Computed values

compound & case & functional & remark & result \\
\hline
amorphous indium gallium zinc oxide with an atomic ratio of In:Ga:Zn = 1:3:2 & Ga atom (bonded to 5 O; 3.97 Å from the defect) at interstitial H (charge +1; as a hydroxyl; nearest metals Zn at 2.4 Å, Zn at 2.5 Å, Ga at 2.6 Å, Zn at 2.7 Å and In at 2.7 Å) & r2SCAN & such values missed their lab check; a learned potential made the glass & ⁷¹Ga QCC (C_Q) 12.5 MHz; asymmetry parameter of the nuclear quadrupole interaction 0.17 \\
amorphous In-Ga mixed oxide with a molar In-to-Ga ratio of 1:1 & Ga atom (bonded to 4 O; 2.49 Å from the defect) at an O vacancy holding two H (charge 0; as two H on metals; the missing O was bonded to 1 In and 2 Ga; nearest metals Ga at 1.8 Å, In at 2.1 Å, Ga at 2.9 Å, Ga at 3.0 Å and Ga at 3.3 Å) & r2SCAN & such values missed their lab check; a learned potential made the glass; includes a lasting rearrangement of the glass & ⁷¹Ga QCC (C_Q) 28.3 MHz; asymmetry parameter of the nuclear quadrupole interaction 0.82 \\
amorphous indium gallium zinc oxide with an atomic ratio of In:Ga:Zn = 2:3:1 & Ga atom (neighbours O at 1.81, 1.81, 1.83 and 1.94 Å; nearest metal Zn at 2.79 Å; 2.73 Å from the defect) at an O vacancy (charge +2; the missing O was bonded to 2 Ga and 1 Zn; nearest metals Zn at 1.6 Å, Ga at 2.4 Å, Ga at 2.7 Å, Zn at 3.5 Å and Ga at 3.5 Å) & r2SCAN & such values missed their lab check; a learned potential made the glass & ⁷¹Ga QCC (C_Q) 24.6 MHz; asymmetry parameter of the nuclear quadrupole interaction 0.55 \\
amorphous In-Ga mixed oxide with a molar In-to-Ga ratio of 1:5 & Ga atom (bonded to 4 O; 3.16 Å from the defect) at an O vacancy (charge +2; the missing O was bonded to 3 Ga; nearest metals Ga at 1.7 Å, Ga at 2.1 Å, Ga at 2.2 Å, Ga at 2.4 Å and Ga at 3.2 Å) & r2SCAN & such values missed their lab check; a learned potential made the glass; the sign means little, as η is near 1 & ⁷¹Ga QCC (C_Q) 34.7 MHz; asymmetry parameter of the nuclear quadrupole interaction 0.93 \\
Ga2O3 (amorphous) & Ga atom (bonded to 4 O at 1.82 to 1.83 Å), defect-free quenched configuration #3 & r2SCAN with semicore states & such values missed their lab check; a learned potential made the glass & ⁷¹Ga QCC (C_Q) -8.1 MHz \\
amorphous In-Ga mixed oxide with a molar In-to-Ga ratio of 1:2 & Ga atom (neighbours O at 1.81, 1.85, 1.89 and 1.92 Å; nearest metal Ga at 3.08 Å; 2.67 Å from the defect) at interstitial H (charge +1; as a hydroxyl; nearest metals Ga at 2.5 Å, Ga at 2.6 Å, In at 2.7 Å, Ga at 2.7 Å and In at 2.9 Å) & r2SCAN & such values missed their lab check; a learned potential made the glass; includes a lasting rearrangement of the glass & ⁷¹Ga QCC (C_Q) 14.8 MHz; asymmetry parameter of the nuclear quadrupole interaction 0.52 \\
amorphous In-Ga-Zn oxide (In:Ga:Zn = 1:2:1) & Ga atom (bonded to 5 O; 3.98 Å from the defect) at an O vacancy (charge +2; the missing O was bonded to 3 Ga; nearest metals Ga at 2.0 Å, Ga at 2.1 Å, Ga at 2.2 Å, Zn at 2.7 Å and Zn at 3.1 Å) & HSE06 on r2SCAN geometries & such values missed their lab check; a learned potential made the glass; the sign means little, as η is near 1 & ⁷¹Ga QCC (C_Q) 19.8 MHz \\
amorphous Ga-Zn oxide (Ga:Zn = 5:1) & Ga atom (bonded to 4 O; 3.79 Å from the defect) at interstitial H (charge -1; as H on metal; nearest metals Ga at 1.7 Å, Ga at 2.0 Å, Ga at 2.5 Å, Zn at 2.9 Å and Ga at 3.1 Å) & HSE06 on r2SCAN geometries & such values missed their lab check; a learned potential made the glass; usually not the lowest form at this charge & ⁷¹Ga QCC (C_Q) 14.4 MHz \\
a-InGaZnO4 (low density, 5.53 g/cc) & Ga atom (bonded to 4 O; 3.74 Å from the defect) at an O vacancy (charge 0; the missing O was bonded to 1 In, 2 Ga and 1 Zn; nearest metals Zn at 1.5 Å, Ga at 1.7 Å, Ga at 2.3 Å, In at 2.4 Å and Ga at 3.7 Å) & r2SCAN & such values missed their lab check; a learned potential made the glass & ⁷¹Ga QCC (C_Q) 21.0 MHz; asymmetry parameter of the nuclear quadrupole interaction 0.73 \\
amorphous indium gallium zinc oxide with an atomic ratio of In:Ga:Zn = 2:1:1 & Ga atom (bonded to 5 O; to 4 O without the defect; 3.96 Å from the defect) at interstitial H (charge -1; as H on metal; nearest metals In at 1.8 Å, Zn at 1.9 Å, Zn at 1.9 Å, Zn at 2.3 Å and Ga at 3.2 Å) & LAK on r2SCAN geometries & such values missed their lab check; a learned potential made the glass; usually not the lowest form at this charge; the sign means little, as η is near 1 & ⁷¹Ga QCC (C_Q) -18.9 MHz \\
amorphous indium gallium zinc oxide with an atomic ratio of In:Ga:Zn = 1:4:1 & Ga atom (bonded to 4 O; to 5 O without the defect; 3.41 Å from the defect) at an O vacancy holding one H (charge +1; as H on metal; the missing O was bonded to 1 In and 2 Ga; nearest metals Ga at 1.7 Å, Ga at 1.9 Å, In at 2.2 Å, Ga at 3.4 Å and In at 3.4 Å) & r2SCAN & such values missed their lab check; a learned potential made the glass & ⁷¹Ga QCC (C_Q) 15.4 MHz; asymmetry parameter of the nuclear quadrupole interaction 0.22 \\
amorphous indium gallium zinc oxide with an atomic ratio of In:Ga:Zn = 2:2:1 & Ga atom (bonded to 4 O; 2.69 Å from the defect) at interstitial H (charge -1; as H on metal; nearest metals In at 1.8 Å, Ga at 2.7 Å, In at 2.9 Å, Ga at 3.3 Å and Ga at 3.7 Å) & HSE06 on r2SCAN geometries & such values missed their lab check; a learned potential made the glass; usually not the lowest form at this charge; includes a lasting rearrangement of the glass & ⁷¹Ga QCC (C_Q) 16.6 MHz \\
amorphous Ga-Zn mixed oxide with a molar Ga-to-Zn ratio of 1:2 & Ga atom (bonded to 4 O at 1.82 to 1.89 Å), defect-free quenched configuration #1 & r2SCAN & such values missed their lab check; a learned potential made the glass & ⁷¹Ga QCC (C_Q) 20.9 MHz; asymmetry parameter of the nuclear quadrupole interaction 0.48 \\
amorphous In-Ga mixed oxide with a molar In-to-Ga ratio of 2:1 & Ga atom (bonded to 5 O at 1.87 to 2.32 Å), defect-free quenched configuration #2 & HSE06 on r2SCAN geometries & such values missed their lab check; a learned potential made the glass & ⁷¹Ga QCC (C_Q) 23.0 MHz \\
amorphous indium gallium zinc oxide with an atomic ratio of In:Ga:Zn = 10:1:1 & Ga atom (bonded to 4 O at 1.79 to 1.86 Å), defect-free quenched configuration #1 & r2SCAN with semicore states & such values missed their lab check; a learned potential made the glass & ⁷¹Ga QCC (C_Q) -19.5 MHz \\
amorphous In-Ga mixed oxide with a molar In-to-Ga ratio of 3:1 & Ga atom (bonded to 5 O; 3.58 Å from the defect) at interstitial H (charge +1; as a hydroxyl; nearest metals In at 2.4 Å, Ga at 2.6 Å, In at 2.7 Å, In at 2.9 Å and Ga at 3.2 Å) & LAK on r2SCAN geometries & such values missed their lab check; a learned potential made the glass & ⁷¹Ga QCC (C_Q) 11.8 MHz \\
amorphous Ga-Zn mixed oxide with a molar Ga-to-Zn ratio of 1:5 & Ga atom (bonded to 4 O at 1.81 to 1.90 Å), defect-free quenched configuration #2 & HSE06 on r2SCAN geometries & such values missed their lab check; a learned potential made the glass & ⁷¹Ga QCC (C_Q) -17.7 MHz \\
amorphous Ga-Zn oxide (Ga:Zn = 2:1) & Ga atom (bonded to 4 O at 1.81 to 1.91 Å) (the higher in coupling of 2 such), defect-free, quenched sample 2 & LAK on r2SCAN geometries & such values missed their lab check; a learned potential made the glass & ⁷¹Ga QCC (C_Q) 27.8 MHz \\
amorphous Ga-Zn mixed oxide with a molar Ga-to-Zn ratio of 1:1 & Ga atom (bonded to 4 O; 3.84 Å from the defect) at an O vacancy holding one H (charge +1; as H on metal; the missing O was bonded to 3 Ga; nearest metals Ga at 1.7 Å, Ga at 2.0 Å, Ga at 2.7 Å, Zn at 3.2 Å and Zn at 3.2 Å) & HSE06 on r2SCAN geometries & such values missed their lab check; a learned potential made the glass & ⁷¹Ga QCC (C_Q) 19.5 MHz \\
amorphous indium gallium zinc oxide with an atomic ratio of In:Ga:Zn = 5:1:6 & Ga atom (bonded to 4 O; 3.98 Å from the defect) at interstitial H (charge -1; as a hydroxyl; nearest metals Zn at 2.4 Å, In at 2.6 Å, In at 2.8 Å, In at 2.9 Å and In at 3.1 Å) & r2SCAN & such values missed their lab check; a learned potential made the glass; metals trap two of the electrons, and in HSE06 such forms are almost never as stable as charge +1; includes a lasting rearrangement of the glass & ⁷¹Ga QCC (C_Q) -14.1 MHz; asymmetry parameter of the nuclear quadrupole interaction 0.58 \\
amorphous indium gallium zinc oxide with an atomic ratio of In:Ga:Zn = 4:2:3 & Ga atom (bonded to 4 O; 3.02 Å from the defect) at an O vacancy (charge 0; the missing O was bonded to 3 In; nearest metals In at 1.6 Å, In at 2.0 Å, In at 2.2 Å, Ga at 3.0 Å and Zn at 3.2 Å) & HSE06 on r2SCAN geometries & such values missed their lab check; a learned potential made the glass & ⁷¹Ga QCC (C_Q) 9.8 MHz \\